Q: What does r2SCAN molecular dynamics give for one impact of a neutral 25 eV Ne atom on single MoS2 sheet (θ = 0° from the surface normal, impact parameters b1 = 1.44 Å and b2 = 1.89 Å (both top-layer S), T_slab = 0 K, depth = 0 at the topmost host atom, negative above) (remark: one trajectory, not a mean)?
A: The instantaneous depth of the bombarding particle 24.5 fs into the trajectory is 0.27 Å, the instantaneous depth of the bombarding particle 31.2 fs into the trajectory is 0.87 Å, the instantaneous depth of the bombarding particle 49.7 fs into the trajectory is 2.07 Å, the instantaneous depth of the bombarding particle 95 fs into the trajectory is 3.35 Å, the instantaneous depth of the bombarding particle 144.7 fs into the trajectory is 5.31 Å and the instantaneous depth of the bombarding particle 169.7 fs into the trajectory is 6.61 Å.

Task: estimate the optB88-vdW//rev-vdW-DF2 result for the decomposition of surface-bound CCHCHCHCO to surface-bound CCHCHCHC and oxygen adatom on Rh(100) (remark: not checked against measurements).
Answer: surface reaction energy ΔE, each adsorbate in its own cell -0.08 eV

Task: estimate the optB88-vdW//rev-vdW-DF2 result for CH3CH2OH* → CH3CHOH* + H* on Ru(0001) precovered with 9.8 CO/nm² (1.02 nm² of surface per periodic cell) (remark: the same calculation in rev-vdW-DF2 missed its lab check on clean surfaces' barriers; the barrier may be too high, as the path starts above the reactants' lowest state).
Answer: activation energy from the adsorbed reactant 1.51 eV

Q: What does RPBE on rescaled r2SCAN geometries give for the bound O–vacancy pair, with the vacancy on the N site, in Ta4N5 (space group I4/m) (minimum-energy N position, O coordination: 5 Ta + 1 N) (remark: not checked against measurements)?
A: The vacancy trapping energy of interstitial oxygen neglecting zero-point energy (positive when trapping is favorable) is 4.73 eV and the vacancy trap binding energy for the oxygen interstitial (attraction positive, r2SCAN ZPVE included) is 4.78 eV.

Task: estimate the r²SCAN result for an interstitial Pt atom (Pt(i)) in cubic CaF2 (remark: this charge state isn't settled).
Answer: nearest-neighbor Pt-F distance (charge state +2) 2.22 Å

Q: What does r²SCAN give for an O atom (bonded to 3 Ga; 3.83 Å from the defect) at interstitial H (charge +1; as a hydroxyl; nearest metals Ga at 2.3 Å, Ga at 2.4 Å, In at 2.5 Å, Ga at 3.0 Å and In at 3.0 Å) in amorphous In-Ga-O with In:Ga = 1:2 (remark: such values missed their lab check; a learned potential made the glass)?
A: The ¹⁷O quadrupole coupling C_Q (eQV_zz/h) is 6.18 MHz and the asymmetry parameter of the nuclear quadrupole interaction is 0.27.

Q: What does HSE06 give for a S–vacancy defect pair (SO–VSi) in low quartz (SiO2) (charge -1, spin 1/2, about C1 symmetry, nucleus: O with 2 Si at 1.60 to 1.83 Å, 2.77 Å from the atom with the most spin) (remark: this charge is never the stable one)?
A: The p-orbital spin population in the atom's PAW sphere is 0.007 electrons.

Task: estimate the r²SCAN result for an O atom (bonded to 1 In and 3 Zn; 3.14 Å from the defect) at an O vacancy (charge 0; the missing O was bonded to 1 In and 3 Zn; nearest metals In at 1.8 Å, Zn at 1.9 Å, Zn at 2.1 Å, Zn at 2.7 Å and Zn at 3.7 Å) in amorphous In-Ga-Zn oxide (In:Ga:Zn = 5:1:6) (remark: not checked against measurements; a learned potential made the glass; with the core hole its sign may differ).
Answer: O 1s binding energy shift in the initial-state approximation, relative to the O mean in the pristine film 0.10 eV and defect-induced initial-state shift in the O 1s binding energy of the same atom 0.17 eV

Task: estimate the HSE06-D3(BJ)//r2SCAN+rVV10 result for the reaction SiH3Cl(g) → SiH2Cl* + H* (dissociative adsorption) at neighbouring atoms of two dimers in one row (bare Si and bare Si) on otherwise H-passivated Si(001)-2×1 surface (cell cross-section 2.36 nm² parallel to the surface) (remark: r2SCAN+rVV10 missed its lab check on barriers; a barrierless path may exist).
Answer: energy barrier measured from the adsorbed state 0.03 eV, ETS − E(separated reactants) -0.46 eV, reverse barrier 2.22 eV and ΔE‡_overall, largest rise from any state to a subsequent one 0.03 eV

Q: What does r2SCAN on HSE06 geometries give for an Al–N defect pair (AlSi–NO) in zircon-type HfSiO4 (charge +3, spin 1/2, about C1 symmetry, nucleus: N with 1 O at 1.16 Å, part of the defect and with the most spin)?
A: The CQ(¹⁴N) is 6.88 MHz and the local spin population from Voronoi analysis is 0.697 electrons.

Task: estimate the ωB97M-V//r2SCAN+rVV10 result for the reaction GeH4(g) + Cl* → GeH3* + HCl(g) (exchange with a surface group; the two bonds swap partners) at a surface Sn atom next to Ge on chlorine-covered germanium (001) 2×1 surface (cell cross-section 2.56 nm² parallel to the surface) (remark: not checked against measurements).
Answer: binding energy before reaction (negative if bound) -0.24 eV, reaction energy from separated reactants to separated products -0.05 eV, energy change from separated reactants to products still adsorbed on the surface -0.18 eV and product desorption energy 0.14 eV

Task: estimate the r2SCAN on HSE06 geometries result for substitutional Zr on the Al site (ZrAl) in w-AlN (charge 0, spin 1/2, about Cs symmetry, nucleus: Zr with 5 N at 2.06 to 2.74 Å, part of the defect and with the most spin) (remark: hardly checked against measurements for such a metal; the orbital term is left out, and may be large; the isotropic part lacks core polarization; in a test radical the isotropic part was over 25% off the all-electron value).
Answer: ⁹¹Zr dipolar hyperfine term T (A∥ = a_iso + 2T) 16.6 MHz